Relaxed structures from a DFT study of O on S's site in Ge4Se3S (P-1)

They can include metastable forms and reference structures, such as a clean host or a free molecule. Learned potentials proposed many of the starting structures, and made any amorphous part.

A periodic cell (Ge32OS7Se24, charge +1, net moment 1 μB), relaxed in DD-RSH-CAM with forces of up to 0.12 eV/Å left:
64
Lattice="-11.7588 0.0165 -0.0215 3.5389 -2.9523 -10.8487 -3.7098 -11.5476 0.0072" pbc="T T T"
Ge 1.085 -4.472 -10.259
Ge -5.9 -13.386 -9.525
Ge -11.754 -13.346 -9.545
Ge -3.429 -10.619 -9.475
Ge -0.979 -7.582 -9.519
Ge -9.363 -10.389 -9.396
Ge -7.033 -7.59 -9.448
Ge -4.574 -4.717 -9.44
Se -2.513 -13.678 -9.259
Se -1.226 -5.055 -9.264
Se -8.399 -13.75 -9.218
Se -5.961 -10.864 -9.214
Se -3.52 -8.036 -9.202
Se -7.112 -5.076 -9.21
Se -0.089 -10.848 -9.127
Se -9.496 -7.838 -9.023
S -3.017 -10.889 -7.081
S -4.118 -5.081 -7.072
S -8.858 -10.865 -7.041
Se -6.55 -7.94 -6.966
Se -0.719 -7.907 -6.979
Se -7.604 -2.182 -7.007
Se -1.76 -2.163 -7.004
Ge -1.699 -4.703 -6.757
Ge -8.807 -13.262 -6.705
Ge -2.947 -13.292 -6.716
Ge -6.48 -10.503 -6.716
Ge -7.349 -4.711 -6.714
Ge -0.666 -10.495 -6.601
Ge -4.058 -7.455 -6.627
S -9.763 -5.023 -6.649
Ge -9.974 -7.518 -6.428
O -9.684 -4.472 -5.122
Ge 0.302 -4.178 -4.437
Ge -8.883 -1.265 -4.261
Ge -3.031 -1.234 -4.237
Ge -10.21 -9.762 -4.089
Ge -4.383 -9.739 -4.095
Ge -2.109 -7.019 -4.098
Ge -7.866 -6.94 -4.142
Ge -5.417 -3.962 -4.071
Se -4.264 -12.286 -3.88
Se -10.136 -12.303 -3.806
S -2.015 -9.388 -3.75
Se -11.379 -6.629 -3.841
Se -5.358 -6.507 -3.801
S -3.007 -3.609 -3.804
S -7.836 -9.335 -3.728
Se -11.607 -3.639 -1.837
Se -9.389 -0.704 -1.74
Se -10.765 -9.377 -1.602
Se -4.871 -9.352 -1.598
Se -8.357 -6.484 -1.631
Se -2.437 -6.467 -1.576
Se -3.593 -0.627 -1.647
Ge -2.386 -3.947 -1.46
Se -5.859 -3.612 -1.548
Ge -13.284 -9.738 -1.381
Ge -0.067 -1.168 -1.424
Ge -7.393 -9.594 -1.339
Ge -10.857 -6.84 -1.289
Ge -4.941 -6.821 -1.27
Ge -6.115 -1.09 -1.284
Ge -8.184 -4.165 -0.62
